The reaction O-H* + HfCp(NMe2)3 → O-Hf(C5H5)(NMe2)2* + HNMe2 (HfCp(NMe2)3 = (cyclopentadienyl)tris(dimethylamido)hafnium) at a full inhibitor layer of CF3COOH (bound by CF3COOH + OH* → C2O2F3* + H2O; 3.4 per nm²), less one molecule per cell, on a-SiO₂ slab with 4.1 surface OH per nm² (1.45 nm² cell) was studied in HSE06-D3(BJ)//r2SCAN+rVV10 (remark: not checked against measurements; one patch of a glass that a learned potential made; the slab has a lower form), where its ΔETS (vs. separated reactants) equals -0.64 eV, its increase in TS energy caused by the inhibitor, relative to the uninhibited surface, each at its best site equals 1.03 eV, its reaction energy from the separated reactants to the adsorbed products equals -1.00 eV and its reaction energy including product desorption, relative to the separated reactants equals -0.89 eV.